Calculated properties

compound; symmetry; functional; formation energy [eV per atom]
Ti5Au; Cmmm; DFT-r2SCAN; -0.19